crystal  symmetry  system  method  remark  result
Ge(100)-(2×1) with one H on each dimer atom and adsorbed XeF2  -  coverage 0.78 per nm², reacted: split into Xe (unbound) and 2 × F (on Ge), 2 Xe-F bonds opened  rev-vdW-DF2//r2SCAN+rVV10  not checked against measurements; other products may be lower  E_ads for reactive adsorption from the gas phase (negative if exothermic) -4.78 eV
InGaZnO4 (indium gallium zinc oxide)  No. 10  N_i, Ga and Zn ordered in rows, charge +1, spin 1, about Cs symmetry, nucleus: In with 5 O at 2.09 to 2.26 Å and 1 N at 2.26 Å, 2.26 Å from the atom with the most spin, mean of 2 alike  HSE  this charge is never the stable one; the isotropic part lacks core polarization  isotropic part of the ¹¹⁵In hyperfine interaction 51.6 MHz; axial hyperfine parameter b for indium-115 (with A∥ = a + 2b) 12.7 MHz
surface-bound SiO on aluminum-terminated θ-CuAl2(001)  -  -  rev-vdW-DF2  -  ZPE change on adsorption 0.04 eV; adsorbate net charge from Bader charge analysis -1.96 e; adsorption-induced work function shift Δφ for a surface area of 1.46 nm² per adsorbate 0.14 eV; largest harmonic frequency of the adsorbed species 542 cm^-1
the gas-phase protolysis NiCp2 + HI → NiCpI + CpH  -  -  ωB97X-D3(BJ)  -  ΔS‡(298 K, 1 bar) from separated reactants on the triplet surface -130.7 J/(mol K); ΔE_ZPE (triplet TS minus separated reactants) 0.7 kJ/mol
amorphous In-Ga oxide (In:Ga = 3:1)  -  O atom (neighbours In at 2.09 Å (which has 4 O), In at 2.10 Å (5 O), In at 2.27 Å (6 O), In at 2.52 Å (6 O); 2.82 Å from the defect) at an O vacancy (charge +1; the missing O was bonded to 4 In; nearest metals In at 2.0 Å, In at 2.3 Å, In at 2.6 Å, In at 3.4 Å and In at 3.9 Å)  LAK on r2SCAN geometries  not checked against measurements; a learned potential made the glass; it may ionize in a larger cell; this form is never the stable one in HSE06  ¹⁷O isotropic hfcc -53.2 MHz; smallest-magnitude principal value of the ¹⁷O hyperfine tensor -44.5 MHz; principal ¹⁷O hyperfine coupling constant of intermediate magnitude -44.7 MHz; principal ¹⁷O hyperfine coupling constant of largest magnitude -70.3 MHz
cubic diamond (carbon)  -  Be_C, charge state -2, free-carrier scattering neglected, defect concentration 1 × 10²⁰ cm⁻³  r2SCAN + T-matrix and Boltzmann transport  this method missed its lab check on dopants that give free carriers  lattice thermal conductivity at 300 K with defect scattering from the mass difference only 2170 W/m-K; lattice thermal conductivity κL at 300 K including only the force-constant perturbation of the defect 1270 W/m-K
bare α-Al2O3(0001)  -  recoil ejection of O from the surface, kick 25° from the outward normal at a random open azimuth to the O atom, which has 3 O-Al bonds to the surface and lies 0.14 Å below the highest atom, 1.37 nm² cell at 0 K  r2SCAN molecular dynamics  not checked against measurements; from the kinematics of one elastic head-on hit from behind, so not a sputtering threshold  E_min for He ions to deliver the threshold recoil 21.4 eV; E_min for Ne ions to deliver the threshold recoil 13.9 eV; E_min for Ar ions to deliver the threshold recoil 16.8 eV; E_min for Kr ions to deliver the threshold recoil 25.5 eV; E_min for Xe ions to deliver the threshold recoil 35.4 eV; lowest primary electron energy able to impart the threshold recoil 91.8 keV
MoSi2  I4/mmm  antisite disorder, long-range order parameter 0.90, where 1 is ordered and 0 random  r2SCAN on PBEsol geometries  run without spin, though such a defect may be magnetic  approximate percentage of the projected density of states at EF on Mo atoms 79 %; approximate percentage of the projected density of states at EF on Si atoms 21 %
a-Ga-Zn-O (cation ratio Ga:Zn = 1:5)  -  Zn atom (bonded to 5 O; 4.00 Å from the defect) at interstitial H (charge -1; as a hydroxyl; nearest metals Ga at 2.4 Å, Zn at 2.5 Å, Zn at 2.5 Å, Zn at 2.6 Å and Zn at 3.0 Å)  HSE06 on r2SCAN geometries  such values missed their lab check; a learned potential made the glass; it may ionize in a larger cell; metals trap two of the electrons, and in HSE06 such forms are almost never as stable as charge +1; includes a lasting rearrangement of the glass  ⁶⁷Zn NMR quadrupolar coupling parameter C_Q 18.3 MHz
a-In–Ga–Zn–O with cation ratio In:Ga:Zn = 3:2:1  -  O atom (bonded to 3 Ga at 1.88 to 1.93 Å), defect-free quenched configuration #1  LAK on r2SCAN geometries  such values missed their lab check; a learned potential made the glass  ¹⁷O quadrupole coupling C_Q (eQV_zz/h) 5.12 MHz
gaseous AlC8H18NO in the saturated vapor over solid Al2(C6H12NO)2(Me)4 (C6H12NO has SMILES CC([O-])=NC(C)(C)C)  -  molecular crystal, space group C2  PBE0-D4//rev-vdW-DF2  the same calculation in rev-vdW-DF2 missed its lab check on differences between like compounds; melting and decomposition are ignored; this method overstates metal-organics' vapor pressures, on average over tenfold  mole fraction at the temperature giving a vapor pressure of 1 Torr 0.87
reaction 15/2 Cu(s) + Si2H6(g) → 1/2 Cu15Si4(s) + 3 H2(g)  -  -  RPBE//rev-vdW-DF2  not checked against measurements  electronic contribution to the reaction energy -0.73 eV; reaction free energy at 200 °C with each gas at 1 bar -1.88 eV; reaction free energy at 300 °C with each gas at 1 bar -2.09 eV; reaction free energy at 400 °C with each gas at 1 bar -2.31 eV
zinc-blende GeSi  F-43m  Er on Si's site, ordered model, charge +1, Er relaxed off the site, no free-carrier scattering, 1e20 defects/cm³, 300 K, relaxation-time approximation  HSE06 (partly with r2SCAN force constants) + T-matrix and Boltzmann transport  the same calculation in r2SCAN missed its lab check on dopants that give free carriers; rough, as its electronic state depends on the k-points; the real, disordered material conducts heat much less well  phonon frequency at 50% cumulative lattice thermal conductivity 1.2 THz; MFP below which phonons contribute 50% of the lattice thermal conductivity 150 nm
α-cristobalite SiO2(101) surface with 4.9 single silanol groups per nm²  -  O atom (in Cl4HMoO; bonded to H and Mo; donating an H bond to O) of the adsorbed product of the step O-H* + MoOCl4 → O-MoCl4(OH)*, adsorbed at an areal density of 0.61/nm²  HSE06 ΔSCF on r2SCAN+rVV10 geometries  not checked against measurements; the product may have lower forms  O 1s core-electron binding energy shift (ΔCEBE) relative to O bound to Mo in an isolated MoOCl4 molecule -1.42 eV
the reaction SiClF* → SiF* + Cl* on Ni/Si-terminated NiSi(111)  -  -  harmonic transition-state theory on rev-vdW-DF2  this method missed its lab check on barriers; no saddle, as the path falls straight to the products  log10(kf/s⁻¹) at 200 °C 9.9; log10(kf/s⁻¹) at 300 °C 10.3; log10(kf/s⁻¹) at 400 °C 10.6; log₁₀(k_−1/s⁻¹), reverse step, per site with θ = 1 for each reacting adsorbate, T = 300 °C 4.0
amorphous Si3N4 with 4.3 NH2 and 4.3 NH per nm²  -  reaction BuNH2 → C4H11N* (in which the surface's N-Si bond parts; BuNH2 = butylamine), 1.16 nm² cell, gas at 10 Pa  transition-state theory on rev-vdW-DF2//r2SCAN+rVV10  this method missed its lab check on sticking probabilities; its edge-sharing tetrahedra may be unusually reactive; one patch of a glass that a learned potential made; other bonds change too; the product can fall back, so it assumes a further step that takes 1 s; the slab has a lower form  log10(net TOF / s⁻¹) at 150 °C, without competing reactions -4.1; log10(net TOF / s⁻¹) at 250 °C, without competing reactions -3.5; log10(net TOF / s⁻¹) at 350 °C, without competing reactions -4.3; log10(net TOF / s⁻¹) at 450 °C, without competing reactions -5.7
OSG (SiCOH) with two methyl groups per three Si atoms (modeled as Si27C18O45H54)  -  reaction Si-O + H2 → Si-H + H-O of one molecule with one Si-O bond, representative scissile bond of 1.64 Å, attacked Si center bearing 3 O and 1 C, departing O 2-fold coordinated by Si with a bond angle of 134°  PBE0-D3(BJ) on r2SCAN+rVV10 geometries  barely checked against measurements; the glass is a bond-switching model; probably about 0.2 eV too low, to judge by coupled cluster on molecules  E(TS) − E(free molecule) − E(empty glass) 2.68 eV; barrier to reaction from the molecule's energetically most favourable state beside the bond 2.79 eV
O vacancy with one H inside, in amorphous GaZnO (cation ratio Ga:Zn = 1:2)  -  charge state -1, H bonded to two Zn atoms (1.59 and 1.65 Å), closest O 2.64 Å away from H  r²SCAN  a learned potential made the glass; this method's wavenumbers just missed their lab check  ω_max of H (harmonic) 1792 cm^-1; net Bader charge of H -0.42 e
o-hafnium(IV) oxide  No. 29  Ca_i, in the energetically most favorable arrangement on its migration route  GGA-PBEsol  depends on the cell's size; a rival form or path lies close; not checked against measurements  lowest principal value of the defect elastic dipole, q = +2, Fermi energy at the valence-band maximum (expansion positive) 22.0 eV; second-largest principal value of the elastic dipole tensor Pij at q = +2 with the Fermi level at the valence band edge (positive sign for expansion) 25.8 eV; maximum principal elastic dipole, charge +2, EF − E_VBM = 0 (positive for expansion) 29.3 eV
hydroxylated monoclinic ZrO2(-111), with 4.5 bridging OH per nm²  -  reaction O-H* + MoO2Cl2 → O-MoO2Cl* + HCl at a full inhibitor layer of (dimethylamino)trimethylsilane (bound by SiMe3(NMe2) + H* → SiC3H9* + C2H7N; 3.0 per nm²), 1.33 nm² cell, gas at 10 Pa  transition-state theory on ωB97M-V//r2SCAN+rVV10  not checked against measurements; from a constrained structure, not a true saddle; the top may be a constrained point on the way into the layer; with estimated vibrations  log10 k_fwd (k_fwd in s⁻¹, adsorbed reactant) at 400 °C 3.0
α-diarsenic triselenide  -  K_i  r2SCAN+rVV10  this charge state isn't settled  nearest-neighbour K–Se distance, charge state +1 2.95 Å; nearest-neighbour K–Se distance, charge state -1 2.84 Å
polar orthorhombic (Pca21) Hf0.5Zr0.5O2 with Mg on 3.12% of the cation sites and compensating vacancies on 1.56% of the O sites  -  (001) layer biaxially strained by +1%, one Zr16Hf15MgO63 quasirandom cell, no configurational averaging  r2SCAN+rVV10  -  V per cation 33.97 Å3; ⟨δ_polar⟩ of the anions from fluorite sites 0.263 Å; in-plane film stress, averaged over the two in-plane directions (tensile > 0) 4.3 GPa
gas-phase dissociative electron attachment e⁻ + Mg(vinyl)Cl → Mg(vinyl)⁻ + Cl  -  -  CCSD(T)//ωB97X-D3(BJ)  not checked against measurements  0 K thermochemical threshold energy 3.85 eV
dissociation of adsorbed SiHF into adsorbed SiH and F on the Si-terminated (111) surface of C54-phase TiSi2 with 17.6 preadsorbed Si atoms per nm²  -  supercell area of 1.36 nm²  RPBE//rev-vdW-DF2  the layer has a lower arrangement that the search missed; the surface itself rearranges; the layer rearranges into a lower form than its reference; the search may have missed a lower arrangement of the layer  TS energy shift, covered minus clean surface, gas-referenced -0.16 eV